formula & space group & system & method & remark & result \\
\hline
gaseous SiCl2Br & - & name: bromodichlorosilyl radical & binary-encounter-Bethe (BEB) theory on Hartree-Fock orbitals with an ωB97M-V threshold & not checked against measurements & total EI cross section (10 eV) 0.132 Å²; total EI cross section (12 eV) 0.375 Å²; total EI cross section (15 eV) 1.75 Å²; total EI cross section (20 eV) 4.96 Å²; total EI cross section (30 eV) 9.08 Å²; total EI cross section (50 eV) 12.2 Å² \\
C15 Al2Sc & Fd-3m & - & TASK & not checked against measurements & A$_{FS}$ (sum of spin-up and spin-down) 21.4 Å⁻²; v$_F$ (Fermi-surface average) 5.33 ×10⁵ m/s; electronic density of states at the Fermi energy, N(E$_F$) 0.502 states/(eV atom) \\
ZnO:In (P6₃mc) with [In] = 5.9×10²⁰ cm⁻³ (1.39% of Zn sites) & - & neutral dopants on a regular lattice, r2SCAN cell of the dopant-free crystal, SOC off & r²SCAN & the same calculation in HSE06 missed its lab check & computed change in E$_g$ with doping (host-like valence edge to host-like conduction edge) -0.070 eV \\
S replacing Si at the (131) twin boundary of C54-type TiSi$_2$ & - & 2.74 solute atoms nm⁻², cell setting with a shortest and c longest & PBEsol + Landauer transport & the same calculation in r2SCAN missed its lab check on pure metals' clean boundaries; may not be converged & segregation-induced change in GB specific resistance 0.21 fΩ m²; resistance-area product 2.13 fΩ m²; mean electron reflection probability 57.0 %; Landauer conductance per unit area 0.2676 ×10¹⁵ S/m² \\